Computed values

Q: What does r2SCAN give for tetragonal Ba₂AgAu₄Zn₃ [P4̄m2, #115]?
A: The shear modulus is 15.9 GPa, the modulus of elasticity in tension is 44.0 GPa, the ν is 0.39, the volumetric mass density is 9.80 g cm⁻³, the bulk modulus under hydrostatic loading is 65.4 GPa and the universal anisotropy is 1.1.